Relaxed structures from a DFT study of the gas-phase addition Mo((CH3)3CN)2Cl2 + H2 → MoH((CH3)3CNH)((CH3)3CN)Cl2

They can include metastable forms and fragments. Learned potentials proposed many of the starting structures.

A free molecule (8 C, 2 Cl, 20 H, 1 Mo and 2 N atoms, singlet), relaxed in ωB97X-D3(BJ):
33
pbc="F F F"
Mo 0.7 0.117 0.611
C -1.112 -3.389 0.399
H -1.285 -4.315 0.969
H -0.16 -3.483 -0.144
H -1.925 -3.288 -0.339
C -1.074 -2.179 1.339
C -2.406 -2.008 2.08
H -2.371 -1.116 2.724
H -2.613 -2.889 2.706
H -3.239 -1.892 1.368
C 0.079 -2.314 2.339
H 1.051 -2.391 1.822
H 0.108 -1.461 3.034
H -0.043 -3.23 2.937
N -0.849 -0.964 0.536
H -1.528 -0.858 -0.208
C -0.451 2.383 -2.508
H -1.345 2.596 -1.901
H -0.307 3.212 -3.217
H -0.624 1.46 -3.082
C 0.786 2.243 -1.616
C 2.037 1.9 -2.433
H 2.271 2.727 -3.121
H 2.895 1.736 -1.765
H 1.876 0.984 -3.022
C 1.007 3.493 -0.757
H 1.88 3.356 -0.101
H 0.129 3.69 -0.125
H 1.181 4.366 -1.406
N 0.556 1.133 -0.705
Cl 0.33 1.303 2.614
Cl 2.987 0.218 1.175
H 1.461 -1.142 -0.204
